Compound; Symmetry; System; expt.; Method; Remark; Result
TaTiS2Se2; C2/m; -; -; LDA; -; electronic DOS in a window of about ±0.2 eV centered on the Fermi energy 0.426 states/eV per atom
Ag₂Cu₃InSn₂; Pm; +1% equibiaxial strain in (100); -; PBE; -; atomic volume 18.8 Å³/atom
ordered AlSe₀.₆₂₅S₀.₃₇₅; P3m1; -; -; PET-OMat-S+D3(BJ) (machine-learned potential); -; enthalpy of formation -0.74 eV atom⁻¹
AlN (aluminum nitride); F4̄3m; -; "AlN (P63mc): shear modulus = 130.8 GPa; AlN (hexagonal, P63mc): Young's modulus = 350 GPa (ceramic, approximate), Poisson's ratio = 0.25 (ceramic)"; PET-OMat-S (machine-learned potential); -; "polycrystalline shear modulus in the Voigt-Reuss-Hill approximation 125.4 GPa; modulus of elasticity (Hill average) 308.4 GPa; elastic stiffness coefficient c11 289.5 GPa; elastic stiffness coefficient c12 140.4 GPa; elastic stiffness coefficient c44 177.6 GPa; Poisson's ratio (Voigt–Reuss–Hill average) 0.230"
ordered ReS₁.₅Se₀.₅; P6̄m2; -; -; rev-vdW-DF2; -; atomic volume 18.0 Å³/atom
ordered In₀.₅Ga₀.₅As₀.₅Sb₀.₅; R3m; -2% equibiaxial strain in (0001); -; LDA; -; atomic volume 27.1 Å³/atom
Pb3SnO4; Imma; -; -; rev-vdW-DF2; -; "theoretical density 8.375 g cm⁻³; average nearest-neighbor distance 2.274 Å; lattice parameter a 5.618 Å; b-axis lattice constant 5.635 Å; c-axis lattice parameter 20.15 Å"
TiNbN2; Pmm2; -; -; PBEsol; -; atomic volume 10.1 Å³/atom
Na (sodium); Im3̄m; -; C44 = 4.19 GPa (cubic, single crystal, 299 K), Poisson's ratio = 0.32 (polycrystal); PBE; -; "elastic stiffness coefficient c44 6.10 GPa; Poisson's ratio (Voigt–Reuss–Hill average) 0.341"
PbCdSe₂; R3̄m; -; -; PBEsol; -; enthalpy of formation -0.50 eV atom⁻¹
cubic rubidium hexafluoromanganate(IV); -; -0.8% equibiaxial strain in (111); -; PBEsol; -; "maximum atom-resolved spin moment 2.691 μ_B; energy relative to the unstrained structure 0.533 meV atom⁻¹; average of the two in-plane principal stresses (tension taken as positive) -0.286 GPa"
ordered Sc₀.₅Ga₀.₅N; P4/mmm; fixed ScAlN₂ cell; -; PET-MAD-S 1.6 (machine-learned potential); without LO-TO splitting; highest optical phonon frequency at Γ 632 cm^-1
Na2Te3; Cmce; -; -; PBE+D3(BJ); -; enthalpy of formation -0.57 eV atom⁻¹
CuO₂ (copper peroxide); Fd3̄m; -2% equibiaxial strain in (001); -; SevenNet-l3i5 (machine-learned potential); -; "energy relative to the unstrained structure 1.326 meV atom⁻¹; average of the two in-plane principal stresses (tension taken as positive) -0.911 GPa"
1T-platinum ditelluride; -; -; -; LDA; -; "electronic DOS in a window of about ±0.2 eV centered on the Fermi energy 0.426 states/eV per atom; average electron speed at the Fermi level 5.631 10⁵ m/s"
Zr₂Mo₅CrN₈; P2/m; under 6 GPa pressure; -; r2SCAN; -; "maximum distance from N to its first-shell neighbors 2.263 Å; volume strain ε_V -1.782 %"